Calculated properties

At the GGA-PBEsol level, BaSrPt2Al2 (Pmm2, no. 25) (1/1 SL) shows a Sr–neighbour distance averaged over the 12 closest atoms of 3.445 angstrom. At the GGA-PBE level, BST50 (Pmm2, no. 25) (1/1 SL) shows a Sr–neighbour distance averaged over the 12 closest atoms of 2.802 angstrom.